Calculated properties

The 193Ir Mössbauer spectrum of SmIrSi3 (I4mm) was studied in r²SCAN, where its chemical isomer shift of Ir relative to iridium metal equals 0.73 mm/s.
Within r²SCAN, Ga1 Pd1 Y2 (#38) is found to have an optical dielectric constant (real part, 633 nm) of -2.8 and an ε_2 at 633 nm of 16.